First-principles data

Crystal; Space group; System; Method; Remark; Result
Zn6SeTe5; P3m1; +1% uniaxial strain along [1-100]; vdW-DF-cx; -; "hole eff. mass (directional harmonic avg.) 0.249 m_0; energy relative to the unstrained structure 0.556 meV per atom; uniaxial stress (tension positive) 0.629 GPa"
MnZn4Se5; R3m; -; LAK; -; "hole eff. mass (directional harmonic avg.) 0.527 m_0; largest single-site spin moment (m_max) 4.402 μB"
ordered ZnSe0.5Te0.5; No. 3; -; PBEsol; -; hole eff. mass (directional harmonic avg.) 0.114 m_0
cubic lanthanum aluminum oxide; No. 221; +2.4% equibiaxial strain in (111), other strain components zero; PBEsol; -; "hole eff. mass (directional harmonic avg.) 0.904 m_0; energy relative to the unstrained structure 18.28 meV per atom; mean biaxial stress (tension positive) 11.15 GPa"
Mg2Cd4HgSe7; No. 160; -; PBEsol; -; hole eff. mass (directional harmonic avg.) 0.149 m_0
calcite calcium carbonate; -; -; r2SCAN; -; hole eff. mass (directional harmonic avg.) 2.665 m_0
WMo3S8; Imm2; +2% biaxial strain in the (010) plane; vdW-DF-C09; -; hole eff. mass (directional harmonic avg.) 0.608 m_0
SnGe2SiO8; No. 3; -; LDA; doubtful; hole eff. mass (directional harmonic avg.) 2.012 m_0
KGaF4; I4/mcm; -; PBEsol+D3(BJ); doubtful; hole eff. mass (directional harmonic avg.) 6.835 m_0
ordered Sr0.5Ca0.5Te; No. 123; -; PBEsol; -; "hole eff. mass (directional harmonic avg.) 0.312 m_0; polycrystalline shear modulus in the Voigt-Reuss-Hill approximation 23.31 GPa; Young's modulus E in the Hill approximation 58.03 GPa; single-crystal elastic constant C11 67.34 GPa; single-crystal elastic constant C12 34.58 GPa"
ordered W0.5Mo0.5S2; No. 160; -; PBE+D3(BJ); -; hole eff. mass (directional harmonic avg.) 0.658 m_0
Mg4GeSiO8; No. 156; -; GLLB-SC; -; hole eff. mass (directional harmonic avg.) 5.675 m_0
Ag2Mg2CS; No. 99; -; AM05; -; hole eff. mass (directional harmonic avg.) 0.317 m_0
ordered ZnS0.5Se0.5; No. 156; (0001)-plane biaxial strain: -1.2%; r2SCAN; -; "hole eff. mass (directional harmonic avg.) 0.430 m_0; energy relative to the unstrained structure 3.034 meV per atom; mean biaxial stress (tension positive) -1.877 GPa"
GeBiInTe4; -; free-standing 2D crystal; GLLB-SC; doubtful; hole eff. mass (directional harmonic avg.) 0.366 m_0
Pb2FeH6; Fm-3m; -; LDA (VWN); doubtful; hole eff. mass (directional harmonic avg.) 4.137 m_0